[r2SCAN] bixbyite In2O3, N interstitial (N_i), net spin 1 μB at charge +2 and 2 μB at charge +1: ΔQ (+2/+1) = 7.87 amu^½ Å, maximum ionic displacement between the +2 and +1 charge states = 1.14 Å
[DD-r2SCAN] wurtzite AlN (space group P63mc), Al on N's site, net spin 3 μB at charge +1 and 2 μB at charge 0: ΔQ (+1/0) = 2.10 amu^½ Å, maximum ionic displacement between the +1 and 0 charge states = 0.27 Å
[HSE06] Si, O–N defect pair (O_i–N_i), net spin 0 μB at charge +1 and 1 μB at charge 0 (remark: one charge is never the lowest (negative U)): ΔQ (+1/0) = 4.74 amu^½ Å, maximum ionic displacement between the +1 and 0 charge states = 0.80 Å
[HSE06] O vacancy close to the o-HfO2(100)/a-SiO2 heterointerface, 3.0 Å into the orthorhombic HfO2 from interface 1, at a site bonded to 4 Hf (remark: one site in one model; this method missed its lab check; includes rebonding): ΔQ (0/-2) = 9.9 amu^½ Å
[r2SCAN] alpha-quartz SiO2 (space group P3221, trigonal), Tc-for-Si substitution (Tc_Si), net spin 3 μB at charge -2 and 4 μB at charge -3, in a metastable form at charge -2 (remark: an unsure charge correction): ΔQ (-2/-3) = 3.84 amu^½ Å, maximum ionic displacement between the -2 and -3 charge states = 0.36 Å
[HISS] β-Si3N4, vacancy–O defect pair (Va_N–O_N), on the N site with 3 Si neighbours at a mean 1.73 Å and the N site with 3 Si neighbours at a mean 1.74 Å, net spin 0 μB at charge +2 and 1 μB at charge +1, in a metastable form at charge +2 (remark: one charge is never the lowest (negative U); the pair isn't bound at some charges): ΔQ (+2/+1) = 3.67 amu^½ Å, maximum ionic displacement between the +2 and +1 charge states = 0.49 Å
[DD-r2SCAN] monoclinic ZrO2 (space group P21/c), interstitial Zr, net spin 0 μB at charge +2 and 1 μB at charge +1: ΔQ (+2/+1) = 1.90 amu^½ Å, maximum ionic displacement between the +2 and +1 charge states = 0.12 Å
[HISS] diamond (C), substitutional Ir atom (Ir_C), net spin 0 μB at charge +1 and 1 μB at charge 0: ΔQ (+1/0) = 1.80 amu^½ Å, maximum ionic displacement between the +1 and 0 charge states = 0.13 Å